First-principles data

compound, space group, theory, density of states at the Fermi level [per eV per atom]
Cs3PdAu2Br9, P-3m1, r2SCAN+rVV10, 0.22
Y6C2NTe3, C2/m, r²SCAN, 0.26
Ni7Pd2As2, P-1, r²SCAN, 0.69
La2Ag2Sn3, Cmcm, r²SCAN, 0.26
Ca3Y3ScSe8, R-3m, r2SCAN+rVV10, 0.27
K3Ce3TiS8, R-3m, r2SCAN+rVV10, 0.53
Ta6AlSn, Pm-3, r²SCAN, 1.44
Sc2RuAg, Fm-3m, r²SCAN, 0.56
MgRh4Zn2Sn, P4/mmm, r²SCAN, 0.30
Y4PdIn3, P4/mmm, r²SCAN, 0.50
Remeika phase Sm3Rh4Sn13, -, r²SCAN, 0.32
YFe2, I4_1/amd, r²SCAN, 0.74